{"compound": "tetragonal Ni7ZnAs2", "space_group": "I4/mmm, No. 139", "method": "DFT-r2SCAN", "electrons per atom (filled shells, Ni 3d)": 8.9, "band centre from the Fermi level (filled shells, Ni 3d) [eV]": -1.90, "electrons per atom (filled shells, Zn 3d)": 10, "band centre from the Fermi level (filled shells, Zn 3d) [eV]": -7.03, "electrons per atom (filled shells, As 4s)": 1.6, "band centre from the Fermi level (filled shells, As 4s) [eV]": -12.73}
{"compound": "monoclinic Tl3CaPu2S6", "space_group": "C2/m, No. 12", "method": "r²SCAN+rVV10", "electrons per atom (filled shells, S 3p)": 4.6, "band centre from the valence band top (filled shells, S 3p) [eV]": -2.68}
{"compound": "C6H3OP", "space_group": "Pnma", "method": "r²SCAN+rVV10", "electrons per atom (filled shells, C 2p)": 3.0, "band centre from the valence band top (filled shells, C 2p) [eV]": -2.67, "electrons per atom (filled shells, H 1s)": 0.7, "band centre from the valence band top (filled shells, H 1s) [eV]": -6.95, "electrons per atom (filled shells, P 3p)": 1.8, "band centre from the valence band top (filled shells, P 3p) [eV]": -6.46}
{"compound": "Ca3SnTe4", "space_group": "P4/mmm", "method": "r²SCAN+rVV10", "electrons per atom (filled shells, Sn 5s)": 1.9, "band centre from the valence band top (filled shells, Sn 5s) [eV]": -6.16, "electrons per atom (filled shells, Sn 5p)": 1.9, "electrons per atom (filled shells, Te 5s)": 1.8, "band centre from the valence band top (filled shells, Te 5s) [eV]": -11.10, "electrons per atom (filled shells, Te 5p)": 5.1}
{"compound": "triclinic C30H22N2S6", "space_group": "P-1, No. 2", "method": "r²SCAN+rVV10", "electrons per atom (filled shells, S 3p)": 4.0, "band centre from the valence band top (filled shells, S 3p) [eV]": -3.14}
{"compound": "monoclinic Ca2Ag3Sn2", "space_group": "C2/m, No. 12", "method": "DFT-r2SCAN", "electrons per atom (filled shells, Ag 4d)": 9.8, "band centre from the Fermi level (filled shells, Ag 4d) [eV]": -5.07, "electrons per atom (filled shells, Sn 5s)": 1.7, "band centre from the Fermi level (filled shells, Sn 5s) [eV]": -7.39, "electrons per atom (filled shells, Sn 5p)": 3.6, "band centre from the Fermi level (filled shells, Sn 5p) [eV]": -2.36}
{"compound": "tetragonal AgBiMo4O14", "space_group": "I4, No. 79", "method": "DFT-r2SCAN", "electrons per atom (filled shells, Ag 4d)": 9.9, "band centre from the valence band top (filled shells, Ag 4d) [eV]": -0.74, "electrons per atom (filled shells, Bi 6s)": 1.8, "band centre from the valence band top (filled shells, Bi 6s) [eV]": -8.07, "electrons per atom (filled shells, Bi 6p)": 1.1, "band centre from the valence band top (filled shells, Bi 6p) [eV]": -5.01}
{"compound": "orthorhombic Li5AlS4", "space_group": "Pmmn, No. 59", "method": "DFT-r2SCAN", "electrons per atom (filled shells, Al 3p)": 1.7, "electrons per atom (filled shells, S 3p)": 5.2, "band centre from the valence band top (filled shells, S 3p) [eV]": -1.31}
{"compound": "monoclinic K2LaPu3O12", "space_group": "C2/m, No. 12", "method": "r²SCAN+U", "electrons per atom (filled shells, K 3p)": 6.0, "band centre from the valence band top (filled shells, K 3p) [eV]": -12.51, "electrons per atom (filled shells, La 5d)": 1.0, "band centre from the valence band top (filled shells, La 5d) [eV]": -3.19, "electrons per atom (filled shells, La 4f)": 0.2, "band centre from the valence band top (filled shells, La 4f) [eV]": -1.95}
{"compound": "tetragonal Ca2RuPt3Ge4", "space_group": "P-4m2, No. 115", "method": "DFT-r2SCAN", "electrons per atom (filled shells, Ge 4p)": 3.0, "band centre from the Fermi level (filled shells, Ge 4p) [eV]": -3.88}
{"compound": "orthorhombic La3Ag4Si4", "space_group": "Immm, No. 71", "method": "DFT-r2SCAN", "electrons per atom (filled shells, Si 3p)": 3.2, "band centre from the Fermi level (filled shells, Si 3p) [eV]": -2.42}
{"compound": "orthorhombic PtAg2Zn3", "space_group": "Cmmm, No. 65", "method": "DFT-r2SCAN", "electrons per atom (filled shells, Pt 5d)": 9.4, "band centre from the Fermi level (filled shells, Pt 5d) [eV]": -3.42, "electrons per atom (filled shells, Ag 4d)": 9.9, "band centre from the Fermi level (filled shells, Ag 4d) [eV]": -5.37, "electrons per atom (filled shells, Zn 3d)": 10, "band centre from the Fermi level (filled shells, Zn 3d) [eV]": -7.70}
{"compound": "Nb3W3Mo2", "space_group": "Immm", "method": "DFT-r2SCAN", "electrons per atom (filled shells, Nb 4d)": 4.2, "band centre from the Fermi level (filled shells, Nb 4d) [eV]": -2.23, "electrons per atom (filled shells, W 5d)": 4.9, "band centre from the Fermi level (filled shells, W 5d) [eV]": -2.43, "electrons per atom (filled shells, Mo 4d)": 5.2, "band centre from the Fermi level (filled shells, Mo 4d) [eV]": -2.38}
{"compound": "RbK2IF8", "space_group": "I-4m2", "method": "DFT-r2SCAN", "electrons per atom (filled shells, Rb 4p)": 6.0, "band centre from the valence band top (filled shells, Rb 4p) [eV]": -7.31, "electrons per atom (filled shells, K 3p)": 6.0, "band centre from the valence band top (filled shells, K 3p) [eV]": -10.24, "electrons per atom (filled shells, I 5p)": 1.8, "band centre from the valence band top (filled shells, I 5p) [eV]": -5.67}
{"compound": "hexagonal BaAu6In4", "space_group": "P-6, No. 174", "method": "DFT-r2SCAN", "electrons per atom (filled shells, Ba 5p)": 6.0, "band centre from the Fermi level (filled shells, Ba 5p) [eV]": -13.75, "electrons per atom (filled shells, Au 5d)": 9.7, "band centre from the Fermi level (filled shells, Au 5d) [eV]": -4.69, "electrons per atom (filled shells, In 5s)": 1.4, "band centre from the Fermi level (filled shells, In 5s) [eV]": -5.56}
{"compound": "cubic LiPuRuRh", "space_group": "F-43m, No. 216", "method": "DFT-r2SCAN", "electrons per atom (filled shells, Rh 4d)": 8.2, "band centre from the Fermi level (filled shells, Rh 4d) [eV]": -3.02}
{"compound": "YGaSi", "space_group": "P63/mmc", "method": "DFT-r2SCAN", "electrons per atom (filled shells, Y 4d)": 2.3, "band centre from the Fermi level (filled shells, Y 4d) [eV]": -2.69, "electrons per atom (filled shells, Ga 4s)": 0.9, "band centre from the Fermi level (filled shells, Ga 4s) [eV]": -8.54, "electrons per atom (filled shells, Ga 4p)": 2.3, "band centre from the Fermi level (filled shells, Ga 4p) [eV]": -4.23}
{"compound": "Ca2HgBr6", "space_group": "C2/m", "method": "r²SCAN+rVV10", "electrons per atom (filled shells, Hg 5d)": 10, "band centre from the valence band top (filled shells, Hg 5d) [eV]": -5.41, "electrons per atom (filled shells, Br 4p)": 5.6, "band centre from the valence band top (filled shells, Br 4p) [eV]": -1.45}
{"compound": "tetragonal Sc4IrIn3", "space_group": "P4/mmm, No. 123", "method": "DFT-r2SCAN", "electrons per atom (filled shells, In 5p)": 2.5, "band centre from the Fermi level (filled shells, In 5p) [eV]": -2.59}
{"compound": "monoclinic La3Zn4Ge4", "space_group": "C2/m, No. 12", "method": "DFT-r2SCAN", "electrons per atom (filled shells, Ge 4s)": 1.5, "band centre from the Fermi level (filled shells, Ge 4s) [eV]": -8.80, "electrons per atom (filled shells, Ge 4p)": 3.3, "band centre from the Fermi level (filled shells, Ge 4p) [eV]": -2.73}
{"compound": "monoclinic SrBSe3", "space_group": "P2_1/c, No. 14", "method": "r²SCAN+rVV10", "electrons per atom (filled shells, B 2p)": 2.3, "electrons per atom (filled shells, Se 4p)": 4.5, "band centre from the valence band top (filled shells, Se 4p) [eV]": -2.28}
{"compound": "NH4F-I", "method": "r²SCAN+rVV10", "electrons per atom (filled shells, N 2p)": 4.3, "band centre from the valence band top (filled shells, N 2p) [eV]": -4.81, "electrons per atom (filled shells, H 1s)": 0.4, "band centre from the valence band top (filled shells, H 1s) [eV]": -5.10, "electrons per atom (filled shells, F 2p)": 5.7, "band centre from the valence band top (filled shells, F 2p) [eV]": -0.41}
{"compound": "rhombohedral Fr2ICl", "space_group": "R-3m, No. 166", "method": "r²SCAN+rVV10", "electrons per atom (filled shells, I 5p)": 5.7, "band centre from the valence band top (filled shells, I 5p) [eV]": -0.22, "electrons per atom (filled shells, Cl 3p)": 5.8, "band centre from the valence band top (filled shells, Cl 3p) [eV]": -1.15}
{"compound": "triclinic Ca(OH)I·4H2O", "space_group": "P-1, No. 2", "method": "r²SCAN+rVV10", "electrons per atom (filled shells, O 2p)": 5.1, "band centre from the valence band top (filled shells, O 2p) [eV]": -5.18, "electrons per atom (filled shells, H 1s)": 0.4, "band centre from the valence band top (filled shells, H 1s) [eV]": -8.06, "electrons per atom (filled shells, I 5p)": 5.6, "band centre from the valence band top (filled shells, I 5p) [eV]": -1.11}
{"compound": "orthorhombic GaOF", "space_group": "Pmmn, No. 59", "method": "r²SCAN+rVV10", "electrons per atom (filled shells, F 2p)": 5.5, "band centre from the valence band top (filled shells, F 2p) [eV]": -3.62}
{"compound": "monoclinic La4SnSeS2", "space_group": "P2/m, No. 10", "method": "r²SCAN+rVV10", "electrons per atom (filled shells, La 5d)": 2.0, "electrons per atom (filled shells, La 4f)": 0.2, "band centre from the Fermi level (filled shells, La 4f) [eV]": -2.08, "electrons per atom (filled shells, Sn 5s)": 1.3, "band centre from the Fermi level (filled shells, Sn 5s) [eV]": -6.89, "electrons per atom (filled shells, Sn 5p)": 2.9}
{"compound": "trigonal K3YV2O8", "space_group": "P-3m1, No. 164", "method": "DFT-r2SCAN", "electrons per atom (filled shells, K 3p)": 6.0, "band centre from the valence band top (filled shells, K 3p) [eV]": -11.41, "electrons per atom (filled shells, Y 4d)": 1.2, "band centre from the valence band top (filled shells, Y 4d) [eV]": -2.52, "electrons per atom (filled shells, V 3d)": 3.0, "band centre from the valence band top (filled shells, V 3d) [eV]": -2.76}
{"compound": "tetragonal CrGeRuO6", "space_group": "P4_2nm, No. 102", "method": "r²SCAN+U", "electrons per atom (filled shells, Cr 3d)": 4.0, "band centre from the valence band top (filled shells, Cr 3d) [eV]": -2.61, "electrons per atom (filled shells, Ge 4s)": 0.6, "band centre from the valence band top (filled shells, Ge 4s) [eV]": -8.60, "electrons per atom (filled shells, Ge 4p)": 0.9, "band centre from the valence band top (filled shells, Ge 4p) [eV]": -5.91}
{"compound": "LiTl3F6", "space_group": "Fm-3m", "method": "DFT-r2SCAN", "electrons per atom (filled shells, Tl 6s)": 1.4, "band centre from the valence band top (filled shells, Tl 6s) [eV]": -2.22, "electrons per atom (filled shells, Tl 6p)": 0.5, "band centre from the valence band top (filled shells, Tl 6p) [eV]": -3.18, "electrons per atom (filled shells, F 2p)": 5.6, "band centre from the valence band top (filled shells, F 2p) [eV]": -2.36}
{"compound": "K2BaCd2O4", "space_group": "C2/m", "method": "DFT-r2SCAN", "electrons per atom (filled shells, O 2p)": 5.3, "band centre from the valence band top (filled shells, O 2p) [eV]": -1.14}
{"compound": "tetragonal K2PaPuO6", "space_group": "P4/mmm, No. 123", "method": "r²SCAN+U", "electrons per atom (filled shells, Pu 6d)": 1.5, "band centre from the valence band top (filled shells, Pu 6d) [eV]": -2.83, "electrons per atom (filled shells, Pu 5f)": 4.6, "band centre from the valence band top (filled shells, Pu 5f) [eV]": -1.63, "electrons per atom (filled shells, O 2p)": 4.7, "band centre from the valence band top (filled shells, O 2p) [eV]": -1.99}
{"compound": "rhombohedral Ba6Pt2S", "space_group": "R-3, No. 148", "method": "DFT-r2SCAN", "electrons per atom (filled shells, Ba 5p)": 6.0, "band centre from the Fermi level (filled shells, Ba 5p) [eV]": -14.36, "electrons per atom (filled shells, Pt 5d)": 9.5, "band centre from the Fermi level (filled shells, Pt 5d) [eV]": -2.96, "electrons per atom (filled shells, S 3p)": 5.5, "band centre from the Fermi level (filled shells, S 3p) [eV]": -3.51}